Computed values

formula, system, theory, remark, result
Cl_i at the Mo(110)/4H-SiC(0001) interface, 1.22×10¹⁴ cm⁻², DFT (r2SCAN), another sort of site lies lower; the cell has a built-in field; an idealized interface; this method failed its lab check on Si and Ge, n-type SBH 1.32 eV; valence-band Schottky barrier 1.28 eV
Pm-3m YPt3(110) on F-43m BeS(110), -, r2SCAN+rVV10 with HSE06 band edges, this method failed a lab check: a barrier's change between two metals on one substrate, Schottky barrier Φn 1.70 eV; Schottky barrier Φp 2.38 eV
monolayer WSe2 on Nb(110), -, r2SCAN+rVV10 with HSE06 band edges, "this method failed a lab check: a barrier's change between two contacts, against spectra", Schottky barrier Φn 0.731 eV; Schottky barrier Φp 1.018 eV
P63/mmc AuSn(10-11) on R-3m KPrTe2(10-14), -, r2SCAN+rVV10 with HSE06 band edges, this method failed a lab check: a barrier's change between two metals on one substrate; 4f levels left out, Schottky barrier Φn 0.58 eV; Schottky barrier Φp 1.02 eV
CuTe (001) (Pmmn)/Ba2ZrS4 (001) (I4/mmm) interface, -, r2SCAN+rVV10 with HSE06 band edges, this method failed a lab check: a barrier's change between two metals on one substrate, Schottky barrier Φn 0.82 eV; Schottky barrier Φp 0.54 eV
Zr2Cu on Ge(110), -, r2SCAN with HSE06 band edges, this method failed its lab check, Schottky barrier Φn 0.53 eV; Schottky barrier Φp 0.12 eV
NiS (10-11) (R3m)/MnTiO3 (01-12) (R-3) interface, -, r2SCAN+rVV10 with HSE06 band edges, this method failed a lab check: a barrier's change between two metals on one substrate, Schottky barrier Φn 1.77 eV; Schottky barrier Φp 1.58 eV
Fm-3m Pt(111) on Pnma Sn2S3(001), -, r2SCAN+rVV10 with HSE06 band edges, this method failed a lab check: a barrier's change between two metals on one substrate, Schottky barrier Φn 0.45 eV; Schottky barrier Φp 0.77 eV